Calculated properties

Compound & System & Method & Remark & q_Al (IAO, ground state) [e] \\
\hline
amorphous Al2O3/amorphous In3GaZn2O8 heterostructure & Al atom (bonded to 3 O at 1.71 to 1.77 Å and 1 N at 1.91 Å; bonded to the added N; 0.4 Å into the amorphous Al2O3 from the interface) at an O vacancy with added N (charge +3; spin moment 2 μB; 1.1 Å into the amorphous In3GaZn2O8 from the interface) in a stack & HSE & one small model of the interface; includes a wider rearrangement of the stack; atoms move off their sites & 1.30 \\